Computed values

Compound; Space group; Case; Theory; Calculated band gap [eV]; measured
chalcopyrite silver gallium telluride; -; (110)-plane biaxial strain: -1.5%; GGA-PBEsol; 0.35; unstrained AgGaTe2 (chalcopyrite, I-42d): band gap = 1.32 eV (300 K)
Pt2CuZn5; I4/mmm; -; DFT-LDA; 0.00; -
Ba2Y2O5; C2/m; -4.5% uniaxial strain along [100], other dimensions held; ωB97X; 9.12; -
PdNiSn4; R-3m; on the lattice of CoNiSn4; HSE; 0.00; -
CuGeSbTe; R3m, no. 160; -; WC; 0.00; -
BiSeO; I4/mmm, no. 139; under 4 GPa; N12-SX; 1.18; -
MgAu₃B; Pm3̄m, no. 221; -; HSE; 0.00; -
TiNBr (titanium nitride bromide); R3̄m, no. 166; -; r2SCAN0+SOC; 2.24; -